Simulation summary

With PET-MAD, harmonic, on a structure that the potential relaxed and DFT didn't, we obtain for triclinic Ag2 O4 Sn1 Sr1 in #2 a MLIP-predicted lowest ω_opt(Γ) (< 0 if imaginary) of 8 1/cm, an ω_max(Γ) (MLIP, no LO-TO splitting) of 732 1/cm, a lowest cell-doubling zone-boundary phonon frequency (MLIP, imaginary modes shown as negative) of -4 1/cm and a highest phonon wavenumber calculated with a machine-learning force field of 734 1/cm.
Calculations on monoclinic Al3 Au2 Si5 in #13 with PET-MAD, harmonic, on a structure that the potential relaxed and DFT didn't yield a MLIP-predicted lowest ω_opt(Γ) (< 0 if imaginary) of 19 1/cm, an ω_max(Γ) (MLIP, no LO-TO splitting) of 509 1/cm, a lowest cell-doubling zone-boundary phonon frequency (MLIP, imaginary modes shown as negative) of 8 1/cm, a most negative phonon frequency (MLIP, 0 if no imaginary modes) of 0 1/cm, a highest phonon wavenumber calculated with a machine-learning force field of 509 1/cm and an average phonon frequency from a machine-learning interatomic potential of 258 1/cm.
With PET-OMat, harmonic, on a structure that the potential relaxed and DFT didn't, we obtain for orthorhombic Si1 Y4 Zr1 in #57 a MLIP-predicted lowest ω_opt(Γ) (< 0 if imaginary) of 13 1/cm, an ω_max(Γ) (MLIP, no LO-TO splitting) of 277 1/cm, a lowest cell-doubling zone-boundary phonon frequency (MLIP, imaginary modes shown as negative) of 6 1/cm, a most negative phonon frequency (MLIP, 0 if no imaginary modes) of 0 1/cm, a highest phonon wavenumber calculated with a machine-learning force field of 277 1/cm and an average phonon frequency from a machine-learning interatomic potential of 132 1/cm.
Calculations on tetragonal Ge2 Si1 Sr2 in #132 with PET-MAD, harmonic, on a structure that the potential relaxed and DFT didn't yield a MLIP-predicted lowest ω_opt(Γ) (< 0 if imaginary) of 53 1/cm, an ω_max(Γ) (MLIP, no LO-TO splitting) of 405 1/cm, a lowest cell-doubling zone-boundary phonon frequency (MLIP, imaginary modes shown as negative) of 28 1/cm, a most negative phonon frequency (MLIP, 0 if no imaginary modes) of 0 1/cm, a highest phonon wavenumber calculated with a machine-learning force field of 406 1/cm and an average phonon frequency from a machine-learning interatomic potential of 146 1/cm.
Calculations on monoclinic Ge1 Sb2 Se5 in #11 with PET-MAD, harmonic, on a structure that the potential relaxed and DFT didn't yield a MLIP-predicted lowest ω_opt(Γ) (< 0 if imaginary) of 19 1/cm, an ω_max(Γ) (MLIP, no LO-TO splitting) of 285 1/cm, a lowest cell-doubling zone-boundary phonon frequency (MLIP, imaginary modes shown as negative) of 9 1/cm, a most negative phonon frequency (MLIP, 0 if no imaginary modes) of 0 1/cm, a highest phonon wavenumber calculated with a machine-learning force field of 285 1/cm and an average phonon frequency from a machine-learning interatomic potential of 129 1/cm.
With PET-MAD, harmonic, on a structure that the potential relaxed and DFT didn't, we obtain for monoclinic O6 Rh1 Sb1 Te1 in #4 a MLIP-predicted lowest ω_opt(Γ) (< 0 if imaginary) of 27 1/cm, an ω_max(Γ) (MLIP, no LO-TO splitting) of 754 1/cm, a lowest cell-doubling zone-boundary phonon frequency (MLIP, imaginary modes shown as negative) of 10 1/cm, a most negative phonon frequency (MLIP, 0 if no imaginary modes) of 0 1/cm, a highest phonon wavenumber calculated with a machine-learning force field of 761 1/cm and an average phonon frequency from a machine-learning interatomic potential of 374 1/cm.
With PET-OMat, harmonic, on a structure that the potential relaxed and DFT didn't, we obtain for monoclinic Ge1 Y7 in #12 a MLIP-predicted lowest ω_opt(Γ) (< 0 if imaginary) of 35 1/cm, an ω_max(Γ) (MLIP, no LO-TO splitting) of 163 1/cm, a lowest cell-doubling zone-boundary phonon frequency (MLIP, imaginary modes shown as negative) of 18 1/cm, a most negative phonon frequency (MLIP, 0 if no imaginary modes) of 0 1/cm, a highest phonon wavenumber calculated with a machine-learning force field of 173 1/cm and an average phonon frequency from a machine-learning interatomic potential of 105 1/cm.
Calculations on triclinic Cu4 O4 S1 Te1 in #1 with PET-OMat, harmonic, on a structure that the potential relaxed and DFT didn't yield a MLIP-predicted lowest ω_opt(Γ) (< 0 if imaginary) of 38 1/cm, an ω_max(Γ) (MLIP, no LO-TO splitting) of 1081 1/cm, a lowest cell-doubling zone-boundary phonon frequency (MLIP, imaginary modes shown as negative) of 18 1/cm, a most negative phonon frequency (MLIP, 0 if no imaginary modes) of 0 1/cm, a highest phonon wavenumber calculated with a machine-learning force field of 1094 1/cm and an average phonon frequency from a machine-learning interatomic potential of 315 1/cm.
With PET-MAD, harmonic, on a structure that the potential relaxed and DFT didn't, we obtain for rhombohedral In1 Ir1 O1 in #148 a MLIP-predicted lowest ω_opt(Γ) (< 0 if imaginary) of 8 1/cm, an ω_max(Γ) (MLIP, no LO-TO splitting) of 619 1/cm, a lowest cell-doubling zone-boundary phonon frequency (MLIP, imaginary modes shown as negative) of 4 1/cm, a most negative phonon frequency (MLIP, 0 if no imaginary modes) of 0 1/cm, a highest phonon wavenumber calculated with a machine-learning force field of 619 1/cm and an average phonon frequency from a machine-learning interatomic potential of 232 1/cm.
Calculations on rhombohedral C3 Cr4 Nb1 in #166 with a learned potential, harmonic, on a structure that the potential relaxed and DFT didn't yield a MLIP-predicted lowest ω_opt(Γ) (< 0 if imaginary) of 71 1/cm, an ω_max(Γ) (MLIP, no LO-TO splitting) of 671 1/cm, a lowest cell-doubling zone-boundary phonon frequency (MLIP, imaginary modes shown as negative) of 44 1/cm, a most negative phonon frequency (MLIP, 0 if no imaginary modes) of 0 1/cm, a highest phonon wavenumber calculated with a machine-learning force field of 713 1/cm and an average phonon frequency from a machine-learning interatomic potential of 386 1/cm.
With PET-OMat, harmonic, on a structure that the potential relaxed and DFT didn't, we obtain for Na4WSe4S in P21 a MLIP-predicted lowest ω_opt(Γ) (< 0 if imaginary) of -20 1/cm, an ω_max(Γ) (MLIP, no LO-TO splitting) of 456 1/cm, a lowest cell-doubling zone-boundary phonon frequency (MLIP, imaginary modes shown as negative) of -18 1/cm, a most negative phonon frequency (MLIP, 0 if no imaginary modes) of -20 1/cm and a highest phonon wavenumber calculated with a machine-learning force field of 459 1/cm.
With PET-MAD, harmonic, on a structure that the potential relaxed and DFT didn't, we obtain for monoclinic Ge1 S3 in #5 a MLIP-predicted lowest ω_opt(Γ) (< 0 if imaginary) of 17 1/cm, an ω_max(Γ) (MLIP, no LO-TO splitting) of 471 1/cm, a lowest cell-doubling zone-boundary phonon frequency (MLIP, imaginary modes shown as negative) of 6 1/cm, a most negative phonon frequency (MLIP, 0 if no imaginary modes) of 0 1/cm, a highest phonon wavenumber calculated with a machine-learning force field of 473 1/cm and an average phonon frequency from a machine-learning interatomic potential of 228 1/cm.
With PET-MAD, harmonic, on a structure that the potential relaxed and DFT didn't, we obtain for monoclinic C1 In1 Ni1 in #6 a MLIP-predicted lowest ω_opt(Γ) (< 0 if imaginary) of 8 1/cm, an ω_max(Γ) (MLIP, no LO-TO splitting) of 1494 1/cm, a lowest cell-doubling zone-boundary phonon frequency (MLIP, imaginary modes shown as negative) of 1 1/cm, a most negative phonon frequency (MLIP, 0 if no imaginary modes) of 0 1/cm, a highest phonon wavenumber calculated with a machine-learning force field of 1558 1/cm and an average phonon frequency from a machine-learning interatomic potential of 402 1/cm.
With PET-MAD, harmonic, on a structure that the potential relaxed and DFT didn't, we obtain for AlSi in Pmma a MLIP-predicted lowest ω_opt(Γ) (< 0 if imaginary) of 32 1/cm, an ω_max(Γ) (MLIP, no LO-TO splitting) of 500 1/cm, a lowest cell-doubling zone-boundary phonon frequency (MLIP, imaginary modes shown as negative) of 18 1/cm, a most negative phonon frequency (MLIP, 0 if no imaginary modes) of 0 1/cm, a highest phonon wavenumber calculated with a machine-learning force field of 500 1/cm and an average phonon frequency from a machine-learning interatomic potential of 271 1/cm.
With PET-OMat, harmonic, on a structure that the potential relaxed and DFT didn't, we obtain for tetragonal Cu1 Sr1 Ti1 in #139 a MLIP-predicted lowest ω_opt(Γ) (< 0 if imaginary) of 19 1/cm, an ω_max(Γ) (MLIP, no LO-TO splitting) of 294 1/cm, a lowest cell-doubling zone-boundary phonon frequency (MLIP, imaginary modes shown as negative) of 7 1/cm, a most negative phonon frequency (MLIP, 0 if no imaginary modes) of 0 1/cm, a highest phonon wavenumber calculated with a machine-learning force field of 294 1/cm and an average phonon frequency from a machine-learning interatomic potential of 140 1/cm.
Calculations on BaAgC in C2/m with PET-MAD, harmonic, on a structure that the potential relaxed and DFT didn't yield a MLIP-predicted lowest ω_opt(Γ) (< 0 if imaginary) of 8 1/cm, an ω_max(Γ) (MLIP, no LO-TO splitting) of 1344 1/cm, a lowest cell-doubling zone-boundary phonon frequency (MLIP, imaginary modes shown as negative) of 4 1/cm, a most negative phonon frequency (MLIP, 0 if no imaginary modes) of 0 1/cm, a highest phonon wavenumber calculated with a machine-learning force field of 1417 1/cm and an average phonon frequency from a machine-learning interatomic potential of 317 1/cm.